First-principles data

With RPBE//rev-vdW-DF2, we obtain for the reaction CH3CH(CH3)OH* → CH3CH(CH3)O* + H* on Pt(111) (remark: not checked against measurements) a reaction energy at infinite separation of the adsorbed species of 0.84 eV.

Calculations on the reaction Ni(iPr-amd)2* → Ni(CH3CH(CH3)NC(CH3)NC(CH3)CH3)(iPr-amd)* + H* on Al-terminated Ni2Al3(10-11) (iPr-amd: N,N'-diisopropylacetamidinate) with RPBE//rev-vdW-DF2 (remark: this method puts whole depositions too far uphill) yield a reaction energy at infinite separation of the adsorbed species of -0.10 eV.

Calculations on the surface reaction HCOOH_ads → CHOH_ads + O_ads on Mo(321) with 10.8 × 10¹⁴ cm⁻² of preadsorbed F (1.11 nm² surface supercell) with optB88-vdW//rev-vdW-DF2 (remark: not checked against measurements) yield a reaction energy at infinite separation of the adsorbed species of -0.53 eV.

Calculations on the reaction iPr-dad* + O* → CH3CH(CH3)NCHCHNC(CH3)CH3* + OH* on Ni(111) (iPr-dad: 1,4-diisopropyl-1,4-diazabutadiene) with rev-vdW-DF2 (remark: not checked against measurements) yield a reaction energy at infinite separation of the adsorbed species of 0.05 eV.

With rev-vdW-DF2, we obtain for splitting of Hf(NH2)F4* into HfF4* + NH2* on the mixed hafnium/nitrogen-terminated HfN(100) surface (remark: this method puts whole depositions too far uphill) a reaction energy at infinite separation of the adsorbed species of 1.06 eV.

Calculations on bond cleavage in CH3OH* yielding CH2OH* and H* on the (10-15) facet of Ru after preadsorption of 1.8 C5H4Et per nm² (1.69 nm² surface supercell) with RPBE//rev-vdW-DF2 (remark: not checked against measurements) yield a reaction energy at infinite separation of the adsorbed species of -0.29 eV.

Calculations on the etch step (*Si)(*SiF)2SiF + Cl2(g) → (*Si)(*SiF)SiClF + *SiClF (Cl2 breaking the Si-Si chain bond) on slab of Si(110) whose top-layer atoms are each capped with one F (1.25 nm² supercell) with rev-vdW-DF2//r2SCAN+rVV10 (remark: not checked against measurements; other bonds change too) yield an energy change on forming the product from the separated reactants at the most favourable site identified of -1.88 eV.

Calculations on the surface reaction N(CH3)2_ads → CH3NCH2_ads + H_ads on Ti5Si3(0001), Si/Ti termination with rev-vdW-DF2 (remark: not checked against measurements; the program warned about an electronic state) yield a reaction energy at infinite separation of the adsorbed species of -1.29 eV.

With r2SCAN+rVV10, we obtain for the reaction W(CO)6 → W(CO)5* + CO (neutral ligand's displacement) on hydroxylated m-HfO2(-111) with 2.3 terminal and 2.3 bridging OH groups per nm² (surface cell area 1.31 nm²) (remark: not checked against measurements) a reaction energy from separated reactants to separated products of -0.04 eV, a product-complex energy relative to the separated reactants (products adsorbed, not yet desorbed) of -0.50 eV and an E_des (product) of 0.46 eV.

With ωB97M-V//r2SCAN+rVV10, we obtain for the etch step (*Ge)GeF3 → *GeF + GeF2(g) (GeF2 leaving; once the site has reacted with 2 F2) on Si0.5Ge0.5(100) 2×1 with a single F bonded to each dimer atom (surface unit cell of 1.22 nm²) (remark: r2SCAN+rVV10 missed its lab check on desorption; one random arrangement of the alloy; other bonds change too) a reaction energy to the separated products of 1.35 eV and a reaction energy of the product desorption step of 0.79 eV.

Calculations on splitting of CH2CHCH* into CH2CH* + CH* on the mixed nitrogen/titanium-terminated TiN(100) surface with optB88-vdW//rev-vdW-DF2 (remark: not checked against measurements) yield a reaction energy at infinite separation of the adsorbed species of 1.20 eV.

With r2SCAN+rVV10, we obtain for the reaction Sn-O + H2 → Sn-H + H-O of one molecule with one Sn-O bond in SnO2 (amorphous) (at one 1.93 Å bond selected for low transition-state and product energies, attacked Sn coordinated by 5 O, leaving O by 2 Sn, Sn–O–Sn angle 128°) (remark: this method missed its lab check on reaction energies; a learned potential made the glass; the search is unsure in glasses with a metal; reducing the cations instead may be far more favourable; the attacked bond doesn't fully break) a ΔrE relative to the infinitely separated molecule and glass, negative if exoergic of -0.75 eV.

With HSE06-D3(BJ)//r2SCAN+rVV10, we obtain for the etch step (*N)(*O)2SiF + HCl(g) → (*O)2SiClF···*NH (HCl adding across the Si-N back bond) on amorphous Si2N2O with 1.7 × 10¹⁴ NH2/cm², 3.4 × 10¹⁴ OH/cm² and 3.4 × 10¹⁴ NH/cm² (at the Si that starts bonded to F at 1.59, O at 1.62, O at 1.62 and N at 1.70 Å, 1.18 nm² cell) (remark: not checked against measurements; one patch of a glass that a learned potential made; one site of one small amorphous model; the surface is metastable, as it has a lower form) an energy change on forming the product from the separated reactants at the most favourable site identified of -0.27 eV.

With HSE06-D3(BJ)//r2SCAN+rVV10 with a ωB97M-V cluster correction, we obtain for the etch step (*N)3Si(NH2) + HCl(g) → (*N)3SiCl + NH3(g) (HCl replacing NH2) on NH2/NH-terminated β-Si3N4(10-10) (4.5 NH2/nm², 4.5 NH/nm²) (1.32 nm² supercell) (remark: not checked against measurements) a reaction energy from separated reactants to separated products of -0.30 eV, an adsorbed product complex energy with respect to the isolated reactants of -0.71 eV and an energy required to desorb the volatile reaction product of 0.41 eV.

With RPBE//rev-vdW-DF2, we obtain for the reaction Mo((CH3)3CN)2(N(CH3)2)2(NH3)* → Mo((CH3)3CN)2(N(CH3)2)2(NH2)* + H* on Mo/N-terminated β-Mo2N(001) (remark: this method puts whole depositions too far uphill; the program warned about an electronic state) a reaction energy at infinite separation of the adsorbed species of -0.19 eV.

With r2SCAN+rVV10//rev-vdW-DF2, we obtain for the reaction CHC* + O* → C2* + OH* on the Rh(100) surface (remark: not checked against measurements) a reaction energy at infinite separation of the adsorbed species of 0.76 eV.

Calculations on the surface reaction CH3N_ads → CH2N_ads + H_ads on RuAl(110), Al/Ru termination with optB88-vdW//rev-vdW-DF2 (remark: not checked against measurements) yield a reaction energy at infinite separation of the adsorbed species of -0.17 eV.

Calculations on the reaction Al(C2H5)F2* → Al(C2H5)F* + F* on Al-terminated D023-ZrAl3(110) with r2SCAN+rVV10//rev-vdW-DF2 (remark: this method puts whole depositions too far uphill) yield a reaction energy at infinite separation of the adsorbed species of 0.29 eV.

Calculations on the reaction HCO* → CH* + O* on Ir(100) with rev-vdW-DF2 (remark: not checked against measurements) yield a reaction energy at infinite separation of the adsorbed species of -0.26 eV.

Calculations on the dissociation of adsorbed MoBr2 into adsorbed MoBr and Br on O-covered, Si-terminated tetragonal MoSi2(112) (12.1 O nm⁻²) (1.24 nm² surface supercell) with optB88-vdW//rev-vdW-DF2 (remark: this method puts whole depositions too far uphill; the surface itself rearranges; a bond is so stretched that an adsorbate may be little more than its pieces; the layer rearranges into a higher form than its reference, and a lower one may exist; the layer has a lower arrangement that the search missed; may include a further rebuilding of the surface) yield a reaction energy at infinite separation of the adsorbed species of -0.16 eV.

With rev-vdW-DF2, we obtain for the dissociation of adsorbed CH2CHCHC into adsorbed CHCHCHC and H on Co(0001) (remark: not checked against measurements) a reaction energy at infinite separation of the adsorbed species of -0.19 eV.

With PBE0-D3(BJ) on r2SCAN+rVV10 geometries, we obtain for the reaction Nb-O + CH3OH → Nb-OCH3 + H-O of one molecule with one Nb-O bond in Nb2O5 (amorphous) (search over bonds of this kind, lowest result) (remark: the same calculation in r2SCAN+rVV10 missed its lab check on reaction energies; a learned potential made the glass; the search is unsure in glasses with a metal; the attacked bond doesn't fully break) a ΔrE relative to the infinitely separated molecule and glass, negative if exoergic of -0.56 eV.

With r2SCAN+rVV10//rev-vdW-DF2, we obtain for Si2H6* dissociation to SiH3SiH2* and H* on the Ni/Si-terminated NiSi(111) surface at a preadsorbed CH2CHCH2 coverage of 1.7 nm⁻² (1.16 nm² surface supercell) (remark: not checked against measurements; an adsorbed state may be short-lived; it may split as it lands) a reaction energy at infinite separation of the adsorbed species of -1.50 eV.

Calculations on the bond-breaking step Si(CH3)2(CHCH2)* → Si(CH3)2* + CH2CH* on η2-CuAl(001) (b < c < a) terminated in Al/Cu with r2SCAN+rVV10//rev-vdW-DF2 (remark: not checked against measurements) yield a reaction energy at infinite separation of the adsorbed species of 1.04 eV.

With r2SCAN+rVV10//rev-vdW-DF2, we obtain for the reaction WOF4* + Si* → WOF3* + SiF* on Si-terminated tetragonal WSi2(112) precovered with 12.9 O per nm² (1.24 nm² surface supercell) (remark: this method puts whole depositions too far uphill; the surface itself rearranges; it may split as it lands; the layer rearranges into a higher form than its reference, and a lower one may exist; may include a further rebuilding of the surface) a reaction energy at infinite separation of the adsorbed species of -1.01 eV.

Calculations on the reaction cyclo[CH(Si)CHCHCHCH]* → (Cp)* + Si* on Co/Si-terminated CoSi2(110) with optB88-vdW//rev-vdW-DF2 (remark: not checked against measurements) yield a reaction energy at infinite separation of the adsorbed species of -0.14 eV.

Calculations on the reaction tmm* → CH2C(CH)CH2* + H* on Al-terminated NiAl(100) (tmm: trimethylenemethane) with r2SCAN+rVV10//rev-vdW-DF2 (remark: not checked against measurements) yield a reaction energy at infinite separation of the adsorbed species of -0.16 eV.

With PBE0-D3(BJ) on r2SCAN+rVV10 geometries, we obtain for the reaction Si-O + H2 → Si-H + H-O of one molecule with one Si-O bond in a-SiO2 (normal density, bond-switching model) (scission of a representative 1.6 Å bond, with 4 O around the attacked silicon and 2 Si subtending 147° at the leaving oxygen) (remark: the same calculation in r2SCAN+rVV10 missed its lab check on reaction energies; the glass is a bond-switching model) a ΔrE relative to the infinitely separated molecule and glass, negative if exoergic of 1.39 eV.

With HSE06-D3(BJ)//r2SCAN+rVV10, we obtain for the reaction GaCl(g) + NH2* → NH(GaHCl)* (insertion in a surface bond) at a surface Al atom on (0001) surface of AlN, hydrogen-terminated away from the reaction site (three out of four top-layer atoms carry H, as does an Al next to the site, 1.00 nm² simulation cell) (remark: not checked against measurements; other bonds change too; the surface rearranged as it relaxed) an E_rxn (product vs. separated reactants) of -1.90 eV.

Calculations on the reaction CH3CCHC(CH2)O* → CH3CCHCCH2* + O* on Al/Cu-terminated θ-CuAl2(101) with rev-vdW-DF2 (remark: not checked against measurements) yield a reaction energy at infinite separation of the adsorbed species of -0.91 eV.

Calculations on CCHCHCHC_ads → CCHCHCC_ads + H_ads on silicon-terminated Mo5Si3(110) with RPBE//rev-vdW-DF2 (remark: not checked against measurements) yield a reaction energy at infinite separation of the adsorbed species of 0.55 eV.

With r2SCAN+rVV10, we obtain for the reaction Ta-N + H2S → Ta-SH + H-N of one molecule with one Ta-N bond in Ta3N5 (amorphous) (at one 2.01 Å bond picked for a low transition state and as typical, with the attacked Ta bonded to 5 N, and the leaving N to 3 Ta at angles of 101° and 141° to the bond) (remark: this method missed its lab check on reaction energies; a learned potential made the glass; other bonds change too; the search is unsure in glasses with a metal; the molecule falls apart with no barrier; the attacked bond doesn't fully break; includes a lasting rearrangement of the glass) a ΔrE relative to the infinitely separated molecule and glass, negative if exoergic of 0.05 eV.